Simulation summary

Crystal & Case & Theory & Remark & Result \\
\hline
Al vacancy near the interface of SiO₂ on the polar faces of Al₀.₂₅Ga₀.₇₅N & 0.6 Å into the Al0.25Ga0.75N from interface 1, the metal face, (0001), of Al0.25Ga0.75N against SiO2, at a site bonded to 3 N + 1 O & HSE06 hybrid DFT & one site in one model; a metastable level; a broken-symmetry spin state; this method missed its lab check & defect transition level (0/-1) above E_V of Al₀.₂₅Ga₀.₇₅N 1.27 eV; trap level (0/-1) below E_C of Al₀.₂₅Ga₀.₇₅N 2.45 eV; E_t − E_v (0/-1), a-SiO₂ 2.25 eV; E_C − E_t (0/-1, a-SiO₂) 5.22 eV \\
V_N–2H complex near the Al₂O₃/Al₀.₂₅Ga₀.₇₅N(0001) interface & interface 1 (Al₂O₃ on Ga-polar Al₀.₂₅Ga₀.₇₅N(0001)), 1.5 Å into the Al₀.₂₅Ga₀.₇₅N & HISS & one site in one model; the passivant doesn't stay bonded at the defect; the defect moves or rebonds away from this site; an unsure charge correction; its depth differs with its charge; the same calculation in HSE06 missed its lab check & defect transition level (+5/+3) above E_V of Al₀.₂₅Ga₀.₇₅N 2.14 eV \\
an N dangling bond (backed by two Si) with added F near the interface of Si3N4 on the polar faces of Al0.25Ga0.75N & 1.8 Å into the amorphous Si3N4 from interface 2, the N face, (000-1), of Al0.25Ga0.75N against Si3N4 & HSE06 hybrid DFT & one site in one model; one charge is only metastable; the glass itself may hold the carrier; a lower structure may be missing; a nearby site is lower; a lower state of another sort isn't counted; this method missed its lab check & defect transition level (0/-1) above E_V of Al₀.₂₅Ga₀.₇₅N 3.99 eV \\